Simulation summary

Calculations on the band of the bend of OH bonded to Si (mixed with the motion of the slab's own bonds; Si-O stretch of OH bonded to Si; the lower in wavenumber of 2 such; 2 modes per cell) at the reacting site before the step O-HfCl3* + MeNH2 → O-HfCl2(NHMe)* + HCl (earlier: HfCl4 binds at O-H and loses Cl as HCl) on α-cristobalite SiO2(101) with 4.9 single silanols per nm² (1.6 nm² cell) with r2SCAN+rVV10 (remark: not checked against measurements; less sure, as it couples to atoms that were held) yield an IR band intensity per simulation cell (electric field along the surface normal) of 110 km/mol.
Calculations on a Si dangling bond (backed by two Si and one O) with added O near the interface of HfSiO4 on Si(001) (at a depth of 0.6 Å in Si, measured from interface 2 between its lower (001) face and HfSiO4) with HSE06 (remark: one site in one model; a nearby site is lower; a lower state of another sort isn't counted; the site was built around H, so may be tight; a lower structure may be missing; the passivant also bonds to other atoms; includes a wider rearrangement of the stack; not checked against measurements) yield an Eb(O) at constant q = -1 (vs. free O atom, Eb > 0 means bound) of 8.21 eV.
Calculations on P diffusion along the coincidence interface of Mo(001) with TiN(001) (matched at 8:9 surface cells, rotated by 45°, TiN strained by -0.7% and -0.7%) with PBEsol (remark: the same calculation in r2SCAN missed its lab check; an idealized interface) yield a migration energy of the P–vacancy pair on Mo sites along [010] of 2.50 eV, a migration energy of the P–vacancy pair on Mo sites along [-100] of 2.50 eV, a barrier to phosphorus migration by an interstitial or interstitialcy mechanism along [010] of 2.31 eV and a barrier to phosphorus migration by an interstitial or interstitialcy mechanism along [-100] of 2.31 eV.
Calculations on vacancy-assisted ruthenium migration in NiSi2 (space group No. 225) (on the Ni sublattice, in a pair with one Ni vacancy) with PBEsol on r2SCAN geometries (remark: not checked against measurements; an upper bound; activation energies built on it missed their lab check) yield a 3D migration barrier of 4.00 eV and an energy of the highest solute–vacancy exchange transition state above the lowest-energy solute–vacancy pair of 4.00 eV.